Computed values

crystal; system; theory; remark; thermochemical onset at 0 K [eV]
the gas-phase dissociative ionization e⁻ + EtOH → C2H5⁺ + OH + 2 e⁻; parent molecule: ethanol; PBE0-D3(BJ)//ωB97X-D3(BJ); -; 12.00
gas-phase dissociative ionization e⁻ + InCl2(StBu) → InCl(StBu) + Cl⁺ + 2 e⁻; -; r2SCAN-D4//ωB97X-D3(BJ); not checked against measurements; 16.78